Calculated properties

formula  symmetry  case  method  ionization energy [eV]
Li6SbH2I  Fm-3m  (221) surface  r2SCAN+rVV10  3.89
Ca5Fe6O14  R-3  (0001) surface  r2SCAN  2.38